Q: What does transition-state theory on r2SCAN+rVV10 (no better than guessing on published processes) give for the initial uptake of tris(dimethylamino)silane after the inhibitor aniline (100 Pa; a full layer wherever it stays) on clean ruthenium (0001) versus OH-terminated amorphous SiO2 (4.1 OH/nm²) (p_precursor = 10 Pa) (remark: this method missed its lab check on sticking probabilities; first steps on ideal surfaces, not a film's selectivity; one patch of a glass that a learned potential made; the slab has a lower form; this approach missed its lab check on selectivity; uptake on Ru(0001) is rough)?
A: The log10 of the uptake rate on Ru(0001) over that on SiO2 (150 °C) is 1.6, the log10 of the uptake rate on Ru(0001) over that on SiO2 (250 °C) is 2.0 and the log10 of the uptake rate on Ru(0001) over that on SiO2 (350 °C) is 1.7.